Rb₂Ra₂O₃ (space group C2/m) by r2SCAN+rVV10 => calculated energy gap 0.8 eV
HoAl₃Cl₁₂ (space group P3₁12) by HSE06 (remark: 4f levels left out) => calculated energy gap 5.8 eV
Rb₄KAg₃F₁₂ (space group I4/mmm) by HSE06 => calculated energy gap 1.3 eV
AgTaTe₄ (space group P1̄) by HSE06 => calculated energy gap 0.0 eV
Pa₂H₂SeS₂ (space group R3̄m) by HSE06 => calculated energy gap 1.1 eV
Na₂TcO₄ (space group Fd3̄m) by HSE06 => calculated energy gap 1.5 eV
Cs2RhCl4F2 (space group C2/m) by HSE06 => calculated energy gap 1.7 eV
Fr2MgFe(CN)6 (space group Fm-3m) by r2SCAN => calculated energy gap 4.6 eV
PbSmCuSe₃ (space group Cmcm) by HSE06 (remark: 4f levels left out) => calculated energy gap 2.0 eV
Ti₁₅TaO₃₂ (space group P4̄m2) by HSE06 => calculated energy gap 0.0 eV
La₂YBi₃ (space group P3̄m1) by HSE06 => calculated energy gap 0.0 eV
K₂TlRh₃F₁₂ (space group R3̄m) by HSE06 => calculated energy gap 2.8 eV
RaCaCl4 (space group P2/c) by HSE06 => calculated energy gap 6.6 eV
GdOI (space group P4/nmm) by HSE06 => calculated energy gap 4.5 eV
Rb₂YIO₆ (space group R3̄m) by HSE06 => calculated energy gap 4.0 eV
ordered Cs₀.₅Rb₁.₅KSb (space group P3m1) by r2SCAN+rVV10 => calculated energy gap 0.6 eV